DFT results

With DFT (r2SCAN), we obtain for an O vacancy with 2 N in place of 2 O beside it near the interface of amorphous SiO2 on amorphous InGaZnO4 (model 2) (1.3 Å into the amorphous InGaZnO4 from interface 2) (remark: one site in one model; a metastable level in HSE06; the glass itself may hold the carrier; a nearby site is lower; a lower state of another sort isn't counted; the defect moves or rebonds away from this site; includes a wider rearrangement of the stack; an unsure charge correction; a broken-symmetry spin state; the same calculation in HSE06 missed its lab check) a transition level above valence band of amorphous InGaZnO4 (+5/+4) of 1.17 eV and a transition level above valence band of amorphous InGaZnO4 (+4/+3) of 1.08 eV.

Calculations on C on Si's site with added H near the interface of nitrided SiO2 on 4H-SiC(11-20) (0.9 Å into the 4H-SiC from interface 1) with hybrid DFT (HSE06) (remark: one site in one model; the passivant doesn't stay bonded at the defect; not checked against measurements) yield a binding energy (positive if bound) relative to interstitial H 6.8 Å into the 4H-SiC (Fermi level at the VBM of 4H-SiC) of 3.22 eV and a binding energy (positive if bound) relative to interstitial H 6.8 Å into the 4H-SiC (Fermi level at mid-gap of 4H-SiC) of 3.24 eV.